Computed values

At the harmonic transition-state theory on rev-vdW-DF2 level, COOH(a) → CO₂(a) + H(a) on CoSi₂(110)-Co/Si (remark: this method missed its lab check on barriers) shows a log10 kf(200 °C) in s⁻¹ of 5.2, a log10 kf(300 °C) in s⁻¹ of 6.5, a log10 kf(400 °C) in s⁻¹ of 7.5 and a log10(k_rev/s⁻¹) at 300 °C, per site at unit coverages of 5.0.
According to harmonic transition-state theory on rev-vdW-DF2, the reaction AlF2I* → AlF2* + I* on Al-terminated Al3Ti(110) (remark: this method missed its lab check on barriers) has a log10 kf(200 °C) in s⁻¹ of 10.2, a log10 kf(300 °C) in s⁻¹ of 10.6, a log10 kf(400 °C) in s⁻¹ of 11.0, a log10(k_rev/s⁻¹) at 300 °C, per site at unit coverages of 11.9 and a log10 of the reaction probability per gas-surface collision at 300 °C of 0.0.
According to harmonic transition-state theory on optB88-vdW//rev-vdW-DF2, the reaction SiCH3* → CH3* + Si* on Si-terminated ZrSi2(021) (axes c < a < b) (remark: the same calculation in rev-vdW-DF2 missed its lab check on barriers) has a log10 kf(200 °C) in s⁻¹ of -5.0, a log10 kf(300 °C) in s⁻¹ of -2.0, a log10 kf(400 °C) in s⁻¹ of 0.1 and a log10(k_rev/s⁻¹) at 300 °C, per site at unit coverages of -3.7.
According to harmonic transition-state theory on optB88-vdW//rev-vdW-DF2, the reaction SiF(CH3)3* → SiF(CH3)2* + CH3* on Ru(0001) (remark: the same calculation in rev-vdW-DF2 missed its lab check on barriers) has a log10 kf(200 °C) in s⁻¹ of -0.1, a log10 kf(300 °C) in s⁻¹ of 1.7, a log10 kf(400 °C) in s⁻¹ of 3.0, a log10(k_rev/s⁻¹) at 300 °C, per site at unit coverages of -2.7 and a log10 of the reaction probability per gas-surface collision at 300 °C of -9.2.